Calculations on In6P5Sb (No. 8) with PET-OMAD-S (machine-learned potential) yield a compression modulus of 59 GPa.
Calculations on intermetallic YZn4Al8 (No. 139) with PET-OMat-S (machine-learned potential) yield a compression modulus of 73 GPa.